Simulation summary

With DFT (PBEsol), we obtain for HfWTi2Si4 (Pm) (+1.5% biaxial strain in the (001) plane) an a-axis lattice constant of 5.068 Å, a b of 3.739 Å, a unit-cell parameter c of 6.370 Å, a theoretical density of 7.847 g/cm³, a ⟨dNN⟩ of 2.506 Å and a smallest first-neighbour distance of hafnium of 2.635 Å.